Within r2SCAN with HSE06 band edges, antisite silicon on the phosphorus sublattice in CuSi₂P₃ (Cc) (at (0.12, 0.25, 0.88) on Wyckoff site 4a, growth optimized to form this defect) is found to have a ΔE_f(q = 0) with the Fermi energy at the VBM of 0.93 eV and a ΔE_f(q = -1) with the Fermi energy at the VBM of 0.98 eV.
A titanium-for-silicon substitution neighboring a silicon vacancy in 4H-SiC was studied in HSE06 (remark: Ti_Si–v_Si(-4) may not be converged; Ti_Si–v_Si can rearrange into a lower defect), where its (3−/4−) defect level above the top of the valence band equals 3.03 eV and its (3−/4−) defect level below the bottom of the conduction band equals 0.11 eV.
Within HSE06, a silicon-for-vanadium substitution in calcium vanadium oxide CaV₂O₆ (C2/m) is found to have a (0/−) defect level above the top of the valence band of 2.28 eV and a (0/−) defect level below the bottom of the conduction band of 2.23 eV.
the manganese molybdenum nitride MnMoN₂ (P6₃/mmc) was studied in r2SCAN, where its calculated energy band gap equals 0.76 eV.
Within DD-RSH-CAM, an arsenic-for-sulfur substitution in vysotskite (PdS) is found to have a (+/0) defect level above the top of the valence band of 0.42 eV, a (+/0) defect level below the bottom of the conduction band of 0.35 eV, a (0/−) defect level above the top of the valence band of 0.58 eV and a (0/−) defect level below the bottom of the conduction band of 0.18 eV.
The (1 0 1) face of yttrium rhodium silicide YRh₄Si₂ (Pnma) (outermost layer Si, subsurface Rh) was studied in r2SCAN, where its work function φ equals 4.43 eV.
The (112̄0) face of cinnabar (HgS) (P3₂21) (outermost layer S, subsurface 2 Hg and, on the other side, outermost layer Hg, subsurface 2 S and 2 Hg) was studied in r2SCAN+rVV10, where its average surface energy equals 0.37 J m-2, its energy of filled surface states above the top of the valence band equals 0.14 eV and its mean direction-averaged surface stress (tensile positive) equals 0.1 N/m.
Within r2SCAN, As on N's site next to Mg on Ga's site in wurtzite GaN (P63mc) (remark: As_N–Mg_Ga(+3) has rearranged away from the named sites; As_N–Mg_Ga can rearrange into a lower defect) is found to have a metastable (3+/2+) defect level above the top of the valence band of -0.34 eV.
Within HSE06, a germanium vacancy in SrGa₂Ge₂O₈ (P2₁/c) (4e (0.44, 0.7, 0.06)) (remark: further charges may be stable) is found to have a (3+/2+) defect level above the top of the valence band of 0.64 eV, a (3+/2+) defect level below the bottom of the conduction band of 4.51 eV, a (2+/+) defect level above the top of the valence band of 1.39 eV, a (2+/+) defect level below the bottom of the conduction band of 3.76 eV, a (+/0) defect level above the top of the valence band of 1.83 eV and a (+/0) defect level below the bottom of the conduction band of 3.31 eV.
The (1 0 1̄) face of Lu₆Ge₄O₁₇ (P2/c) (outermost layer O (out of LuO₃), subsurface O, Ge, Lu, 2 O, LuO₂ (out of LuO₃) and LuO, from the bulk band edges) was studied in r2SCAN, where its ionisation energy equals 7.20 eV.
Within HSE06, diffusion of interstitial gallium in fluorite-type CaF₂ (1+ charge state) is found to have a ΔE_m for 3D migration of 1.70 eV.
The (1 0 0) face of Ti₂Fe₂RhIrAl₂ (P4̄m2) (outermost layer TiFeRhAl, subsurface TiFeIrAl, from the bulk band edges) was studied in r2SCAN, where its ionisation energy equals 4.41 eV.